We ran RPBE//rev-vdW-DF2 on Ru(PhEt)(chd) adsorbed on Ru(0001) precovered with 7.5 O per nm² (1.59 nm² cell, PhEt: ethylbenzene, chd: 1,3-cyclohexadiene) (remark: the same calculation in rev-vdW-DF2 missed its lab check on clean surfaces) and found that its adsorption energy (negative if bound) is 0.95 eV and its change in adsorption energy from the clean surface (positive if weaker) is 0.55 eV.